Relaxed structures from a DFT study of interstitial Na at the perfect screw dislocation in Ge (Fd-3m)

They can include metastable forms and reference structures, such as a clean host or a free molecule. Learned potentials proposed many of the starting structures, and made any amorphous part.

The defect in the dipole's cell (Ge576Na, charge +1), relaxed in r2SCAN:
577
Lattice="21.2816 -19.7002 2.0054 20.7081 19.7002 -2.014 0 0 16.0607" pbc="T T T"
Ge 30.171 10.254 -1.005
Ge 27.836 9.486 -0.773
Ge 13.869 6.898 -0.656
Ge 13.875 9.355 -0.718
Ge 25.519 6.198 -0.56
Ge 16.191 10.202 -0.581
Ge 23.174 10.288 -0.566
Ge 25.487 13.592 -0.607
Ge 18.554 6.139 -0.487
Ge 20.867 6.984 -0.477
Ge 20.857 9.444 -0.522
Ge 16.193 12.662 -0.548
Ge 23.167 12.749 -0.514
Ge 18.506 13.506 -0.471
Ge 18.586 3.681 -0.341
Ge 18.485 15.964 -0.336
Ge 20.789 16.823 -0.314
Ge 20.726 19.278 -0.062
Ge 14.19 -0.475 0.049
Ge 16.447 0.38 -0.032
Ge 40.82 0.407 -0.002
Ge 5.842 0.472 0.083
Ge 30.05 0.561 0.297
Ge 25.743 -3.667 0.414
Ge 14.115 -2.938 0.373
Ge 5.717 2.92 0.372
Ge 36.078 3.629 0.397
Ge 33.763 2.767 0.521
Ge 28.06 -2.819 0.562
Ge 8.049 3.669 0.629
Ge 11.826 -6.295 0.747
Ge 11.836 -3.875 0.668
Ge 8.047 6.148 0.733
Ge 30.462 -6.979 0.876
Ge 31.348 6.975 0.876
Ge 10.361 9.415 1.013
Ge 31.358 9.436 0.95
Ge 9.472 -6.985 1.083
Ge 10.361 6.948 1.093
Ge 32.781 -6.189 1.236
Ge 28.995 6.285 1.214
Ge 12.698 10.186 1.242
Ge 32.789 -3.715 1.349
Ge 28.983 3.865 1.294
Ge 26.675 10.295 1.285
Ge 26.674 12.762 1.347
Ge 7.064 -2.774 1.438
Ge 12.754 2.797 1.405
Ge 15.053 6.104 1.401
Ge 17.364 9.4 1.444
Ge 24.349 9.475 1.423
Ge 15.017 13.477 1.446
Ge 22.04 6.17 1.538
Ge 17.372 6.941 1.494
Ge 24.354 7.016 1.457
Ge 19.68 10.244 1.486
Ge 19.671 12.702 1.531
Ge 21.984 13.547 1.519
Ge 4.75 -3.64 1.562
Ge 35.115 -2.943 1.589
Ge 26.705 2.923 1.589
Ge 15.072 3.643 1.552
Ge 10.755 -0.568 1.673
Ge 19.758 2.858 1.703
Ge 22.063 3.711 1.678
Ge 21.952 16.004 1.664
Ge 35.014 -0.492 1.862
Ge 26.626 0.458 1.913
Ge 17.537 -0.454 2.037
Ge 24.369 -0.398 1.996
Ge 2.298 0.44 1.984
Ge 12.971 0.369 1.964
Ge 19.836 0.405 1.984
Ge 37.324 0.378 1.979
Ge 6.976 -0.34 2.114
Ge 20.044 -16.839 2.271
Ge 22.349 -15.983 2.295
Ge 22.231 -3.7 2.305
Ge 17.593 -2.91 2.279
Ge 22.321 -13.525 2.432
Ge 19.952 -7.001 2.44
Ge 15.286 -3.755 2.383
Ge 24.536 -2.844 2.35
Ge 37.264 2.826 2.35
Ge 4.547 3.741 2.386
Ge 17.658 -12.763 2.475
Ge 24.636 -12.686 2.51
Ge 17.647 -10.302 2.527
Ge 24.632 -10.225 2.545
Ge 19.965 -9.46 2.484
Ge 15.3 -6.211 2.523
Ge 22.267 -6.157 2.451
Ge 15.337 -13.603 2.567
Ge 26.952 -6.925 2.622
Ge 10.625 -2.892 2.614
Ge 12.985 -9.495 2.735
Ge 26.95 -9.383 2.687
Ge 12.987 -7.044 2.741
Ge 29.303 -3.66 2.696
Ge 32.546 3.65 2.656
Ge 29.291 -6.133 2.817
Ge 9.201 3.006 2.763
Ge 32.545 6.118 2.801
Ge 30.08 0.608 2.921
Ge 9.105 0.596 3.047
Ge 30.173 10.27 3.016
Ge 33.986 -7.061 3.243
Ge 8.298 -6.128 3.162
Ge 30.197 3.015 3.214
Ge 11.55 6.111 3.172
Ge 8.315 -3.654 3.282
Ge 11.553 3.64 3.316
Ge 27.839 7.028 3.283
Ge 13.867 9.393 3.301
Ge 27.843 9.487 3.271
Ge 31.619 -2.92 3.361
Ge 13.874 6.927 3.366
Ge 16.191 10.212 3.435
Ge 23.172 10.279 3.447
Ge 25.484 13.579 3.396
Ge 18.546 6.131 3.526
Ge 25.52 6.205 3.462
Ge 20.862 6.977 3.534
Ge 20.854 9.436 3.491
Ge 16.184 12.671 3.468
Ge 23.166 12.739 3.497
Ge 18.498 13.515 3.546
Ge 36.293 -3.766 3.587
Ge 3.547 -2.837 3.631
Ge 16.263 2.817 3.619
Ge 25.536 3.747 3.589
Ge 38.598 -2.913 3.694
Ge 23.232 2.895 3.708
Ge 18.574 3.671 3.67
Ge 18.473 15.974 3.685
Ge 20.779 16.827 3.708
Ge 38.556 -0.455 3.927
Ge 27.962 -0.344 3.864
Ge 3.382 -0.393 3.983
Ge 20.999 -0.421 4.022
Ge 16.307 0.371 3.99
Ge 23.28 0.441 3.989
Ge 33.986 0.388 3.976
Ge 40.852 0.405 3.984
Ge 20.702 19.28 3.985
Ge 13.989 -0.49 4.099
Ge 5.639 0.459 4.065
Ge 31.776 -0.576 4.209
Ge 23.525 -16.807 4.274
Ge 18.868 -16.024 4.315
Ge 18.762 -3.731 4.304
Ge 21.067 -2.876 4.28
Ge 18.788 -6.189 4.441
Ge 25.738 -3.642 4.423
Ge 14.112 -2.938 4.388
Ge 5.714 2.922 4.39
Ge 36.075 3.652 4.422
Ge 18.835 -13.564 4.46
Ge 25.808 -13.503 4.52
Ge 21.152 -12.719 4.451
Ge 21.14 -10.258 4.494
Ge 23.46 -9.417 4.537
Ge 16.474 -7.028 4.518
Ge 23.451 -6.955 4.484
Ge 28.055 -2.777 4.541
Ge 14.166 -12.783 4.623
Ge 16.48 -9.487 4.551
Ge 25.771 -6.11 4.582
Ge 11.779 -3.687 4.644
Ge 33.756 2.811 4.562
Ge 28.129 -12.689 4.696
Ge 14.164 -10.328 4.691
Ge 28.128 -10.232 4.71
Ge 11.781 -6.165 4.748
Ge 7.993 3.858 4.685
Ge 8.001 6.277 4.764
Ge 30.465 -6.99 4.894
Ge 31.354 6.961 4.878
Ge 30.458 -9.452 4.967
Ge 10.364 9.424 5.028
Ge 31.355 9.426 4.959
Ge 9.466 -6.964 5.109
Ge 10.356 6.963 5.101
Ge 32.819 -6.301 5.232
Ge 29.038 6.167 5.239
Ge 32.836 -3.879 5.317
Ge 29.031 3.692 5.335
Ge 12.693 10.202 5.284
Ge 26.658 10.318 5.3
Ge 7.075 -2.816 5.419
Ge 15.051 6.088 5.413
Ge 24.343 9.474 5.44
Ge 26.658 12.773 5.367
Ge 12.764 2.759 5.453
Ge 17.37 6.936 5.51
Ge 24.346 7.014 5.474
Ge 17.364 9.398 5.457
Ge 19.683 10.242 5.499
Ge 19.675 12.702 5.541
Ge 15.017 13.482 5.472
Ge 21.991 13.55 5.531
Ge 4.757 -3.661 5.563
Ge 35.118 -2.951 5.593
Ge 26.705 2.926 5.603
Ge 15.08 3.622 5.571
Ge 22.032 6.174 5.552
Ge 9.073 0.549 5.688
Ge 19.751 2.859 5.713
Ge 22.056 3.716 5.689
Ge 21.963 16.01 5.674
Ge 35.222 -0.487 5.863
Ge 26.818 0.477 5.885
Ge 17.533 -0.457 6.002
Ge 6.857 -0.388 5.978
Ge 24.502 -0.389 6.001
Ge 19.815 0.404 5.971
Ge 37.468 0.385 5.993
Ge 12.854 0.324 6.128
Ge 2.293 0.437 6.055
Ge 20.054 -16.842 6.279
Ge 22.358 -15.992 6.305
Ge 22.244 -3.689 6.324
Ge 17.585 -2.91 6.284
Ge 22.329 -13.532 6.445
Ge 15.281 -3.76 6.401
Ge 24.556 -2.835 6.375
Ge 37.287 2.827 6.352
Ge 4.543 3.739 6.399
Ge 17.661 -12.752 6.493
Ge 24.644 -12.69 6.525
Ge 17.651 -10.292 6.545
Ge 19.969 -9.452 6.502
Ge 19.958 -6.993 6.459
Ge 15.3 -6.217 6.529
Ge 22.275 -6.148 6.468
Ge 15.342 -13.588 6.594
Ge 24.633 -10.232 6.559
Ge 26.949 -6.95 6.629
Ge 9.203 2.872 6.63
Ge 12.979 -9.493 6.718
Ge 26.959 -9.417 6.694
Ge 12.978 -7.033 6.704
Ge 29.272 -3.657 6.676
Ge 32.511 3.657 6.697
Ge 29.273 -6.131 6.821
Ge 10.627 -3.021 6.777
Ge 31.715 -0.564 6.817
Ge 32.524 6.129 6.825
Ge 30.171 10.255 7.026
Ge 10.726 -0.612 7.062
Ge 8.278 -6.125 7.188
Ge 31.622 -2.998 7.226
Ge 11.53 6.106 7.179
Ge 33.982 -7.04 7.297
Ge 8.276 -3.656 7.331
Ge 11.513 3.633 7.299
Ge 27.831 7.035 7.251
Ge 13.874 9.358 7.309
Ge 27.837 9.485 7.257
Ge 30.194 2.923 7.363
Ge 13.868 6.9 7.373
Ge 16.19 10.204 7.449
Ge 25.488 13.592 7.424
Ge 18.554 6.138 7.543
Ge 25.52 6.199 7.469
Ge 20.858 9.444 7.509
Ge 23.175 10.287 7.464
Ge 16.189 12.665 7.482
Ge 23.168 12.749 7.516
Ge 36.278 -3.76 7.605
Ge 3.568 -2.84 7.636
Ge 16.282 2.825 7.645
Ge 25.531 3.741 7.608
Ge 20.868 6.984 7.553
Ge 18.504 13.507 7.559
Ge 38.584 -2.913 7.722
Ge 23.225 2.894 7.714
Ge 18.586 3.681 7.689
Ge 18.48 15.966 7.695
Ge 20.785 16.823 7.717
Ge 33.916 0.382 7.782
Ge 38.542 -0.458 7.993
Ge 3.523 -0.392 8.006
Ge 20.976 -0.421 8.01
Ge 27.831 -0.393 8.021
Ge 16.447 0.379 7.998
Ge 23.275 0.438 7.955
Ge 40.822 0.407 8.029
Ge 20.722 19.278 7.972
Ge 14.19 -0.475 8.08
Ge 5.841 0.471 8.114
Ge 30.029 0.598 8.234
Ge 23.517 -16.805 8.301
Ge 18.883 -16.017 8.324
Ge 18.754 -3.725 8.315
Ge 21.059 -2.875 8.291
Ge 25.746 -3.665 8.445
Ge 14.115 -2.938 8.404
Ge 5.716 2.92 8.403
Ge 36.09 3.64 8.422
Ge 18.844 -13.56 8.471
Ge 25.809 -13.503 8.545
Ge 21.157 -12.718 8.461
Ge 21.143 -10.26 8.507
Ge 16.465 -7.027 8.534
Ge 23.449 -6.961 8.5
Ge 18.781 -6.185 8.454
Ge 33.773 2.789 8.539
Ge 14.151 -12.767 8.641
Ge 16.474 -9.486 8.568
Ge 23.461 -9.42 8.55
Ge 25.77 -6.127 8.595
Ge 28.068 -2.82 8.587
Ge 14.147 -10.3 8.705
Ge 11.836 -3.875 8.698
Ge 8.049 3.668 8.659
Ge 28.123 -12.669 8.763
Ge 28.122 -10.216 8.756
Ge 11.826 -6.294 8.777
Ge 8.046 6.147 8.763
Ge 30.449 -6.983 8.902
Ge 31.348 6.976 8.907
Ge 30.46 -9.45 8.983
Ge 10.359 9.414 9.043
Ge 31.358 9.437 8.982
Ge 9.472 -6.985 9.114
Ge 10.361 6.947 9.123
Ge 28.994 6.288 9.247
Ge 32.771 -6.216 9.263
Ge 28.979 3.867 9.328
Ge 12.697 10.183 9.271
Ge 26.676 10.293 9.317
Ge 32.771 -3.747 9.393
Ge 12.754 2.797 9.435
Ge 15.052 6.105 9.43
Ge 26.675 12.76 9.378
Ge 7.065 -2.774 9.469
Ge 17.371 6.942 9.524
Ge 24.355 7.015 9.488
Ge 17.364 9.401 9.473
Ge 24.349 9.474 9.454
Ge 19.68 10.244 9.515
Ge 15.016 13.483 9.477
Ge 21.984 13.547 9.549
Ge 4.751 -3.641 9.592
Ge 35.105 -2.936 9.619
Na 32.144 -0.884 9.637
Ge 26.702 2.925 9.619
Ge 15.072 3.643 9.582
Ge 22.04 6.17 9.569
Ge 19.671 12.702 9.56
Ge 10.755 -0.568 9.703
Ge 19.759 2.858 9.733
Ge 22.065 3.71 9.708
Ge 21.952 16.004 9.693
Ge 35.039 -0.465 9.877
Ge 26.623 0.46 9.94
Ge 24.366 -0.398 10.024
Ge 2.295 0.44 10.016
Ge 12.971 0.369 9.994
Ge 19.839 0.404 10.013
Ge 37.346 0.397 10.012
Ge 17.539 -0.454 10.067
Ge 6.976 -0.34 10.145
Ge 20.044 -16.838 10.301
Ge 22.349 -15.983 10.325
Ge 22.231 -3.699 10.335
Ge 17.593 -2.91 10.309
Ge 15.286 -3.755 10.414
Ge 24.536 -2.844 10.38
Ge 37.262 2.841 10.384
Ge 4.546 3.739 10.417
Ge 22.321 -13.526 10.463
Ge 17.662 -12.759 10.504
Ge 24.635 -12.687 10.541
Ge 19.967 -9.459 10.514
Ge 19.953 -6.999 10.47
Ge 22.267 -6.156 10.481
Ge 15.34 -13.594 10.596
Ge 17.649 -10.299 10.557
Ge 24.63 -10.228 10.576
Ge 15.3 -6.211 10.553
Ge 10.625 -2.892 10.644
Ge 26.947 -9.388 10.718
Ge 26.945 -6.931 10.654
Ge 29.285 -3.679 10.739
Ge 32.549 3.643 10.692
Ge 12.985 -9.495 10.765
Ge 12.988 -7.044 10.771
Ge 9.201 3.006 10.794
Ge 32.544 6.114 10.831
Ge 29.285 -6.149 10.852
Ge 30.04 0.615 11.046
Ge 30.174 10.269 11.048
Ge 9.105 0.596 11.078
Ge 8.299 -6.129 11.193
Ge 11.55 6.111 11.202
Ge 33.987 -7.063 11.277
Ge 8.316 -3.654 11.313
Ge 30.194 3.025 11.253
Ge 11.554 3.64 11.346
Ge 27.841 7.025 11.319
Ge 13.867 9.392 11.332
Ge 27.843 9.485 11.304
Ge 13.874 6.927 11.396
Ge 25.484 13.579 11.426
Ge 31.589 -2.979 11.49
Ge 25.52 6.204 11.493
Ge 20.854 9.436 11.52
Ge 16.191 10.212 11.464
Ge 23.172 10.279 11.477
Ge 16.184 12.672 11.497
Ge 23.166 12.738 11.527
Ge 36.284 -3.757 11.623
Ge 16.263 2.817 11.649
Ge 25.536 3.746 11.623
Ge 18.546 6.131 11.556
Ge 20.862 6.977 11.564
Ge 18.498 13.515 11.576
Ge 38.593 -2.913 11.725
Ge 3.547 -2.837 11.661
Ge 23.232 2.895 11.739
Ge 18.575 3.671 11.7
Ge 18.474 15.975 11.715
Ge 20.78 16.827 11.737
Ge 27.924 -0.356 11.91
Ge 38.546 -0.456 11.972
Ge 3.382 -0.393 12.013
Ge 16.308 0.371 12.02
Ge 23.281 0.44 12.021
Ge 33.942 0.361 12.046
Ge 40.845 0.405 12.018
Ge 20.701 19.281 12.016
Ge 13.989 -0.49 12.129
Ge 21 -0.421 12.052
Ge 5.639 0.459 12.095
Ge 23.524 -16.808 12.305
Ge 18.871 -16.021 12.346
Ge 18.761 -3.732 12.334
Ge 21.066 -2.876 12.31
Ge 14.112 -2.938 12.418
Ge 5.714 2.921 12.42
Ge 18.835 -13.562 12.491
Ge 21.152 -12.719 12.481
Ge 21.139 -10.259 12.525
Ge 16.474 -7.029 12.548
Ge 23.447 -6.957 12.516
Ge 18.788 -6.189 12.471
Ge 25.727 -3.647 12.458
Ge 31.703 -0.582 12.461
Ge 36.065 3.644 12.459
Ge 25.807 -13.504 12.551
Ge 16.479 -9.488 12.582
Ge 23.458 -9.419 12.568
Ge 25.767 -6.114 12.615
Ge 28.043 -2.788 12.584
Ge 33.745 2.796 12.604
Ge 14.166 -12.785 12.654
Ge 28.129 -12.692 12.727
Ge 14.163 -10.329 12.722
Ge 28.127 -10.235 12.742
Ge 11.779 -3.687 12.674
Ge 7.993 3.857 12.716
Ge 11.781 -6.166 12.779
Ge 8.001 6.276 12.795
Ge 30.463 -6.998 12.931
Ge 31.355 6.953 12.912
Ge 30.457 -9.458 13
Ge 31.356 9.421 12.99
Ge 9.466 -6.965 13.141
Ge 10.357 6.961 13.132
Ge 10.365 9.421 13.061
Ge 32.821 -6.325 13.274
Ge 29.038 6.161 13.277
Ge 12.696 10.196 13.319
Ge 26.657 10.318 13.33
Ge 32.855 -3.909 13.402
Ge 7.076 -2.816 13.449
Ge 29.034 3.682 13.387
Ge 15.051 6.089 13.443
Ge 26.657 12.773 13.397
Ge 12.765 2.759 13.483
Ge 17.37 6.936 13.539
Ge 24.345 7.014 13.505
Ge 17.364 9.398 13.486
Ge 24.343 9.474 13.47
Ge 19.683 10.242 13.528
Ge 15.02 13.478 13.504
Ge 4.757 -3.661 13.593
Ge 35.124 -2.943 13.64
Ge 26.704 2.924 13.637
Ge 15.081 3.622 13.601
Ge 22.032 6.173 13.583
Ge 19.676 12.702 13.571
Ge 21.991 13.55 13.56
Ge 9.073 0.549 13.718
Ge 19.751 2.859 13.744
Ge 22.056 3.715 13.72
Ge 21.964 16.01 13.703
Ge 35.188 -0.481 13.946
Ge 26.808 0.476 13.937
Ge 17.533 -0.457 14.032
Ge 6.858 -0.388 14.008
Ge 24.496 -0.391 14.039
Ge 19.815 0.404 14.001
Ge 37.445 0.379 14.034
Ge 2.293 0.437 14.084
Ge 12.854 0.324 14.158
Ge 20.051 -16.842 14.313
Ge 22.356 -15.993 14.336
Ge 17.585 -2.911 14.315
Ge 15.281 -3.76 14.432
Ge 22.239 -3.691 14.356
Ge 24.549 -2.837 14.41
Ge 37.281 2.823 14.389
Ge 4.543 3.74 14.43
Ge 22.328 -13.533 14.476
Ge 17.658 -12.755 14.525
Ge 19.967 -9.454 14.533
Ge 19.956 -6.995 14.49
Ge 22.272 -6.15 14.499
Ge 15.338 -13.594 14.626
Ge 24.643 -12.692 14.556
Ge 17.649 -10.295 14.576
Ge 24.631 -10.234 14.59
Ge 15.3 -6.218 14.56
Ge 12.978 -9.495 14.749
Ge 26.957 -9.422 14.726
Ge 12.978 -7.035 14.735
Ge 26.945 -6.956 14.662
Ge 29.262 -3.672 14.718
Ge 9.203 2.872 14.661
Ge 32.506 3.641 14.739
Ge 10.627 -3.021 14.808
Ge 29.27 -6.143 14.859
Ge 32.523 6.117 14.859
Ge 10.726 -0.612 15.092
Ge 31.736 -0.636 15.069
Ge 8.277 -6.124 15.219
Ge 11.53 6.105 15.21
Ge 33.984 -7.051 15.343
Ge 31.613 -3.05 15.297
Ge 11.513 3.632 15.33
Ge 27.83 7.036 15.283
Ge 8.276 -3.656 15.362
Ge 30.197 2.882 15.409
Ge 36.29 -3.766 15.64
Ge 25.53 3.741 15.642
Ge 3.569 -2.84 15.666
Ge 16.281 2.825 15.675
Ge 23.224 2.894 15.746
Ge 38.591 -2.911 15.752
Ge 33.875 0.334 15.909
Ge 38.54 -0.458 16.027
Ge 3.525 -0.392 16.035
Ge 20.973 -0.422 16.042
Ge 23.271 0.438 15.991
Ge 27.841 -0.392 16.059
Ge 23.518 -16.805 16.331
Ge 18.752 -3.726 16.346
Ge 21.057 -2.875 16.323
Ge 18.877 -16.019 16.356
Ge 18.841 -13.562 16.502
Ge 21.155 -12.72 16.492
Ge 21.142 -10.262 16.538
Ge 23.448 -6.962 16.531
Ge 18.779 -6.186 16.485
Ge 25.81 -13.502 16.576
Ge 16.472 -9.488 16.599
Ge 23.459 -9.421 16.581
Ge 16.464 -7.029 16.565
Ge 25.768 -6.128 16.626
Ge 14.148 -12.773 16.674
Ge 14.145 -10.304 16.736
Ge 28.123 -12.668 16.794
Ge 28.125 -10.215 16.787
Ge 30.462 -9.446 17.015
